Calculated properties

In₃GaTe₂Se₂ in R3m, +2.4% (0001) biaxial strain, out-of-plane dimension fixed; r2SCAN+D3(BJ); strain-induced change in total energy 8.841 meV per atom; average in-plane normal stress (+ tensile, − compressive) 1.834 GPa
fct CoPt, uniaxial [001] strain of +0.5%; PET-OMat-S (machine-learned potential); strain-induced change in total energy 0.182 meV per atom; axial stress under uniaxial loading (tensile positive) 0.875 GPa
TiCuB in P3̄m1, +3% (0001) biaxial strain, out-of-plane dimension fixed; r2SCAN; strain-induced change in total energy 23.82 meV per atom; average in-plane normal stress (+ tensile, − compressive) 10.54 GPa
Ca4Se3 in R-3m, +1% biaxial strain in the (11-20) plane; PET-OMAD-S (machine-learned potential); strain-induced change in total energy 1.242 meV per atom; average in-plane normal stress (+ tensile, − compressive) 0.732 GPa
Pb₂SeS in P4/mmm, under biaxial strain of -1.5% in the (001) plane; TPSS; strain-induced change in total energy 6.037 meV per atom; average in-plane normal stress (+ tensile, − compressive) -2.397 GPa
Ca₂IrGaO₆ in C2/m, under biaxial strain of +1.5% in the (010) plane; MACE-MPA-0 (machine-learned potential); strain-induced change in total energy 4.049 meV per atom; average in-plane normal stress (+ tensile, − compressive) 3.648 GPa
In₄Al₂NAs₅ in P3m1, under biaxial strain of -3% in the (0001) plane; r2SCAN; strain-induced change in total energy 20.29 meV per atom; average in-plane normal stress (+ tensile, − compressive) -4.603 GPa
Y6As5S in C2/m, +3% biaxial strain in the (001) plane; SevenNet-0 (machine-learned potential); strain-induced change in total energy 14.74 meV per atom; average in-plane normal stress (+ tensile, − compressive) 3.143 GPa
CoNi₃Se₄ in P4̄3m, -1.5% (110) biaxial strain, out-of-plane dimension fixed; MACE-MPA-0 (machine-learned potential); strain-induced change in total energy 2.589 meV per atom; average in-plane normal stress (+ tensile, − compressive) -1.562 GPa
ZnGa₃ in P4/mmm, uniaxial [110] strain of +1.5%; MACE-MPA-0 (machine-learned potential) (remark: doubtful: it relaxed to a cell whose proportions differ from the given one's by over 8%); strain-induced change in total energy 0.203 meV per atom; axial stress under uniaxial loading (tensile positive) 0.227 GPa
TaTi₃C₂Ge₂ in Pmm2, uniaxial ε_[001] = +1.6%, ε_⊥ = 0; PBEsol; strain-induced change in total energy 2.951 meV per atom; axial stress under uniaxial loading (tensile positive) 4.318 GPa
Zr₂FeIr₂CoAl₂ in P4̄m2, uniaxial [001] strain of +1.5%; PET-OMat-S (machine-learned potential); strain-induced change in total energy 1.735 meV per atom; axial stress under uniaxial loading (tensile positive) 2.407 GPa